Task: estimate the r²SCAN result for substitutional Ba on the Hf site neighboring substitutional Sr on the Hf site (Ba<sub>Hf</sub>–Sr<sub>Hf</sub>) in monoclinic hafnium dioxide [P2<sub>1</sub>/c, monoclinic] (charge -2, on the O site with 3 Hf at 2.04 to 2.14 Å, atom: Ba with 8 O at 2.35 to 3.29 Å, part of the defect).
Answer: Bader charge of Ba (ground state) 1.57 e